- α-cristobalite SiO<sub>2</sub>(101) slab with single (Q3) silanols at a coverage of 4.9 nm⁻², surface O atom (bonded to Si, and to Hf of the adsorbate; 0.1 Å above the adsorbate-free surface's top heavy atom) beside the adsorbed product of the step O-H* + HfCp2Me2 → O-Hf(C5H5)2Me* + CH4, coverage = 0.61/nm2: r²SCAN+rVV10 (remark: the product may have lower forms) bond length O-Si 1.60 Å, bond length O-Hf (to the adsorbate) 1.99 Å